compound & case & theory & remark & result \\
\hline
amorphous HfSiO4 & barium incorporated on the hafnium site (Ba(Hf)) & DFT-HSE06 & this method missed its lab check; a learned potential made the glass; only 2 of 6 sites gave a value & standard deviation over sites of the vertical level above valence band (charge -2 to -1) 0.62 eV \\
WTaB glass (atomic ratio W:Ta:B = 45:23:32) & - & DFT-r2SCAN & a learned potential made the glass & Kubo-Greenwood resistivity at 300 K 172 μΩ cm \\
NiFeHf glass (atomic ratio Ni:Fe:Hf = 49:40:11) & - & DFT-r2SCAN & a learned potential made the glass & density 9.50 g/cm³ \\
amorphous Si95Mg5 oxynitride with 13% N & - & r2SCAN+rVV10 & a learned potential made the glass; the cells have voids & electronic dielectric constant 2.42; static dielectric constant 4.73 \\
amorphous SbTeSe (atomic ratio Sb:Te:Se = 25:21:54) & - & r2SCAN+rVV10 & a learned potential made the glass & density 5.28 g/cm³ \\
amorphous SiAsTeS (atomic ratio Si:As:Te:S = 9:15:56:20) & - & r2SCAN with HSE06's shift & a learned potential made the glass; this method failed a lab check: Tauc gap, between like materials & calculated Tauc gap 0.836 eV \\
amorphous As45Te32Se23 & - & r2SCAN+rVV10 & a learned potential made the glass & density 4.996 g/cm³; Young's modulus 18.117 GPa; mean coordination 2.470; mean bond length 2.554 Å; formation energy 0.061 eV/atom \\
amorphous Si67N33 at 2.327 g/cm³ & - & r2SCAN+rVV10 & a learned potential made the glass; this method failed its lab check; its conductivities tend to be low & Allen-Feldman thermal conductivity (100 K) 0.415 W/(m K); Allen-Feldman thermal conductivity (150 K) 0.590 W/(m K); Allen-Feldman thermal conductivity (200 K) 0.702 W/(m K); Allen-Feldman thermal conductivity (250 K) 0.774 W/(m K); Allen-Feldman thermal conductivity (400 K) 0.880 W/(m K); Allen-Feldman thermal conductivity (500 K) 0.911 W/(m K) \\
amorphous Si82Ca18 oxide & - & r2SCAN with HSE06's shift & a learned potential made the glass & calculated Tauc gap 6.974 eV; refractive index at 633 nm 1.523 \\
amorphous Hf23.6La13.3O54.9N8.2 & - & r2SCAN+rVV10 & a learned potential made the glass & density 8.123 g/cm³; Young's modulus 110.115 GPa; mean coordination of the cations 6.250; mean bond length 2.258 Å; formation energy -3.458 eV/atom \\
amorphous GePTeSe (atomic ratio Ge:P:Te:Se = 15:15:35:35) & - & r2SCAN+rVV10 & a learned potential made the glass; this method failed its lab check; its conductivities tend to be low & Allen-Feldman thermal conductivity (600 K) 0.124 W/(m K) \\
NiWZr glass (atomic ratio Ni:W:Zr = 67:17:16) & - & DFT-r2SCAN & a learned potential made the glass; some cells are partly ordered & harmonic heat capacity (500 K) 0.286 J/(g K); harmonic heat capacity (600 K) 0.288 J/(g K) \\